## orthorhombic potassium cyanate (space group Ima2)
r²SCAN shifted to the HSE06 gap results
refractive index n along [100] at λ = 589 nm: 1.46
b-axis refractive index at 589 nm: 1.66
refractive index along the c axis at 589 nm: 1.67

## monoclinic C₇H₅BrO₂ (space group C2/c)
r²SCAN+rVV10 shifted to the HSE06 gap results
b-axis refractive index at 589 nm: 1.68
refractive index at 589 nm normal to the ab plane: 1.89
refractive index n along [100] at λ = 589 nm: 2.09

## tetragonal Ca₄GeP₄ (space group P4₂/nmc)
r²SCAN shifted to the HSE06 gap results
index of refraction at 589 nm for light polarized perpendicular to the c-axis: 3.41
refractive index along the c axis at 589 nm: 3.38

## monoclinic PuTl₅Te₄ (space group C2/m)
r²SCAN+rVV10 shifted to the HSE06 gap results
refractive index (589 nm, 42° from c): 4.31
refractive index n at 22° from [010] (λ = 589 nm): 4.49
n (λ = 589 nm, E at 29° to a): 4.48

## AcPuO5H (space group C2/c)
r²SCAN shifted to the HSE06 gap results
b-axis refractive index at 589 nm: 2.06
refractive index (589 nm, 49° from c): 2.19
n (λ = 589 nm, E at 40° to a): 2.24

## orthorhombic Sn₂Na₂RbCl₇ (space group Imm2)
r²SCAN+rVV10 shifted to the HSE06 gap results
refractive index n along [100] at λ = 589 nm: 2.31
b-axis refractive index at 589 nm: 2.10
refractive index along the c axis at 589 nm: 2.12

## C8H6ClNO2 (space group P212121)
r²SCAN+rVV10 shifted to the HSE06 gap results
refractive index n along [100] at λ = 589 nm: 1.81
b-axis refractive index at 589 nm: 1.98
refractive index along the c axis at 589 nm: 1.83

## LiAsTeO6 (space group P-31c)
r²SCAN shifted to the HSE06 gap results
index of refraction at 589 nm for light polarized perpendicular to the c-axis: 1.90
refractive index along the c axis at 589 nm: 1.80

## orthorhombic HfGeSe₃ (space group Pnma)
r²SCAN+rVV10 shifted to the HSE06 gap results
refractive index n along [100] at λ = 589 nm: 3.38
b-axis refractive index at 589 nm: 4.50
refractive index along the c axis at 589 nm: 3.21

## NH4H2PO4 (space group P212121)
r²SCAN+rVV10 shifted to the HSE06 gap results
refractive index n along [100] at λ = 589 nm: 1.48
b-axis refractive index at 589 nm: 1.48
refractive index along the c axis at 589 nm: 1.46
observed: NH4H2PO4 (I-42d): refractive index 1.525 (single crystal, in the basal plane, green light); NH4H2PO4 (biphosphammite, I-42d): refractive index 1.48 (at 589 nm, along c)

## monoclinic ZrSe₂S (space group P2₁/m)
r²SCAN+rVV10 shifted to the HSE06 gap results
refractive index at 589 nm normal to the ab plane: 3.09
b-axis refractive index at 589 nm: 3.34
refractive index n along [100] at λ = 589 nm: 3.72

## monoclinic UCd₂O₅ (space group C2/c)
r²SCAN shifted to the HSE06 gap results
refractive index along the c axis at 589 nm: 2.00
b-axis refractive index at 589 nm: 2.12
index of refraction for 589 nm light polarized perpendicular to the bc-plane: 2.13